Simulation summary

gas-phase reaction MoO2(Me-amd)2 → MoO2(Me-amd) + Me-amd, Me-amd: N,N'-dimethylacetamidinato by ωB97M-V//PBE0-D3(BJ) (remark: not checked against measurements; unsure, as CCSD(T) disagrees) → bond dissociation enthalpy at 298 K 266.1 kJ mol⁻¹, reaction Gibbs energy, Δ_rG, at T = 298 K and p = 1 bar 203 kJ mol⁻¹, reaction Gibbs energy, Δ_rG, at T = 500 K and p = 1 bar 159 kJ mol⁻¹, reaction Gibbs energy, Δ_rG, at T = 700 K and p = 1 bar 116 kJ mol⁻¹
gas-phase reaction PdCp2 → PdCp + Cp by ωB97M-V//PBE0-D3(BJ) (remark: not checked against measurements; unsure, as CCSD(T) disagrees; a ground state's spin is unsure; a structure keeps a stray imaginary mode) → bond dissociation enthalpy at 298 K 232.1 kJ mol⁻¹, reaction Gibbs energy, Δ_rG, at T = 298 K and p = 1 bar 175 kJ mol⁻¹, reaction Gibbs energy, Δ_rG, at T = 500 K and p = 1 bar 134 kJ mol⁻¹, reaction Gibbs energy, Δ_rG, at T = 700 K and p = 1 bar 94 kJ mol⁻¹
gas-phase reaction La(tBu)3 → La(tBu)2 + tBu by PBE0-D3(BJ) (remark: not checked against measurements) → bond dissociation enthalpy at 298 K 220.1 kJ mol⁻¹, reaction entropy ΔS_r (298 K, 1 bar) 192 J/(mol K)
gas-phase reaction PtMe2(PMe3)2 → PtMe(PMe3)2 + Me by ωB97M(2)//PBE0-D3(BJ) (remark: not checked against measurements) → bond dissociation enthalpy at 298 K 293.8 kJ mol⁻¹
gas-phase reaction BCl2(OtBu) → BCl2 + OtBu by CCSD(T)//PBE0-D3(BJ) (remark: not checked against measurements) → bond dissociation enthalpy at 298 K 567.9 kJ mol⁻¹
gas-phase reaction ScCl2(NMe2) → ScCl2 + NMe2 by ωB97M(2)//PBE0-D3(BJ) (remark: not checked against measurements) → bond dissociation enthalpy at 298 K 379.0 kJ mol⁻¹
the gas-phase reaction ZrF2(OH)2 → ZrF2(OH) + OH by ωB97M-V//PBE0-D3(BJ) (remark: not checked against measurements) → bond dissociation enthalpy at 298 K 533.3 kJ mol⁻¹, reaction Gibbs energy, Δ_rG, at T = 298 K and p = 1 bar 490 kJ mol⁻¹, reaction Gibbs energy, Δ_rG, at T = 500 K and p = 1 bar 461 kJ mol⁻¹, reaction Gibbs energy, Δ_rG, at T = 700 K and p = 1 bar 434 kJ mol⁻¹
the gas-phase reaction Mo(O)H4 → Mo(O)H3 + H by CCSD(T)//PBE0-D3(BJ) (remark: not checked against measurements; a structure keeps a stray imaginary mode) → bond dissociation enthalpy at 298 K 263.2 kJ mol⁻¹
gas-phase reaction TiCpCl3 → TiCpCl2 + Cl by CCSD(T)//PBE0-D3(BJ) → bond dissociation enthalpy at 298 K 354.3 kJ mol⁻¹
gas-phase reaction ReO3I → ReO3 + I by PBE0-D3(BJ) → bond dissociation enthalpy at 298 K 282.5 kJ mol⁻¹, reaction entropy ΔS_r (298 K, 1 bar) 138 J/(mol K)
gas-phase reaction Hf(CF3)(NMe2)3 → Hf(CF3)(NMe2)2 + NMe2 by ωB97M-V//PBE0-D3(BJ) (remark: not checked against measurements; a species has a lower, rearranged form) → bond dissociation enthalpy at 298 K 418.4 kJ mol⁻¹, reaction Gibbs energy, Δ_rG, at T = 298 K and p = 1 bar 357 kJ mol⁻¹, reaction Gibbs energy, Δ_rG, at T = 500 K and p = 1 bar 314 kJ mol⁻¹, reaction Gibbs energy, Δ_rG, at T = 700 K and p = 1 bar 273 kJ mol⁻¹
the gas-phase reaction Pt(CO)3(NMe3) → Pt(CO)2(NMe3) + CO by CCSD(T)//PBE0-D3(BJ) (remark: not checked against measurements) → bond dissociation enthalpy at 298 K 51.0 kJ mol⁻¹